First-principles data

[r2SCAN+rVV10] Rh2Ni3 (Immm, No. 71), -1.5% biaxial strain in the (100) plane, other dimensions held: density of states within about 0.2 eV of the Fermi energy = 0.964 states/eV per atom, spin polarisation of the electronic states near the Fermi level = -61.87 %, largest atomic spin magnetic moment = 0.941 μB
[DFT-HSE06] Ta3Ni (Pm-3n, No. 223): density of states within about 0.2 eV of the Fermi energy = 0.676 states/eV per atom
[rSCAN] CuAg3 (P-6m2, No. 187): density of states within about 0.2 eV of the Fermi energy = 0.279 states/eV per atom
[optB86b-vdW] Sc3NbN4 (Cmmm, No. 65): density of states within about 0.2 eV of the Fermi energy = 0.251 states/eV per atom
[MGGAC] FrAgF5 (C2/m), +2% biaxial strain in the (010) plane, other dimensions held: density of states within about 0.2 eV of the Fermi energy = 0.078 states/eV per atom
[SCAN] PtIn2 (Fm-3m, No. 225): density of states within about 0.2 eV of the Fermi energy = 0.355 states/eV per atom, Fermi velocity averaged over the Fermi surface = 11.93 10⁵ m/s
[LDA+SOC] ZrZnGa2 (P4/mmm, No. 123), at 1.5 GPa: density of states within about 0.2 eV of the Fermi energy = 0.249 states/eV per atom, Fermi velocity averaged over the Fermi surface = 8.855 10⁵ m/s
[DFT-PBEsol] MgYCu2 (P6_3/mmc, No. 194): density of states within about 0.2 eV of the Fermi energy = 0.760 states/eV per atom, shear modulus (VRH average) = 32.85 GPa, Hill Young's modulus E_H = 86.42 GPa, elastic constant C11 = 117.2 GPa, elastic constant C12 = 59.31 GPa, elastic constant C13 = 55.31 GPa
[DFT-r2SCAN] Au2Cu3 (R-3m, No. 166): density of states within about 0.2 eV of the Fermi energy = 0.284 states/eV per atom, polarization-averaged intraband plasma energy = 6.678 eV, bare in-plane plasma frequency ω_p,ab = 6.667 eV, c-axis unscreened plasma energy = 6.700 eV, ρ × λ (directional average) = 10.72 10⁻¹⁶ Ω m², ab-plane ρ × λ = 10.58 10⁻¹⁶ Ω m²
[DFT (LDA)] W2MoB2 (P4/mbm, No. 127): density of states within about 0.2 eV of the Fermi energy = 0.429 states/eV per atom
[optPBE-vdW] MgLaSn2 (P4/mmm, No. 123): density of states within about 0.2 eV of the Fermi energy = 0.585 states/eV per atom, shear modulus (VRH average) = 27.41 GPa, Hill Young's modulus E_H = 69.51 GPa, elastic constant C11 = 75.23 GPa, elastic constant C12 = 31.88 GPa, elastic constant C13 = 35.94 GPa
[DFT-HSE06] Ta2NbPt (Fm-3m): density of states within about 0.2 eV of the Fermi energy = 0.729 states/eV per atom, Fermi velocity averaged over the Fermi surface = 4.175 10⁵ m/s
[DFT-PBEsol] D022 NbAl3 (I4/mmm): density of states within about 0.2 eV of the Fermi energy = 0.164 states/eV per atom, Fermi velocity averaged over the Fermi surface = 2.928 10⁵ m/s
[LDA (VWN)] MoP2 (C2/m, No. 12): density of states within about 0.2 eV of the Fermi energy = 0.249 states/eV per atom
[DFT (LDA)] Mg2Cu3Ge (R-3m, No. 166): density of states within about 0.2 eV of the Fermi energy = 0.259 states/eV per atom
[BEEF-vdW] Ti3SnH (Pm-3m, No. 221): density of states within about 0.2 eV of the Fermi energy = 1.233 states/eV per atom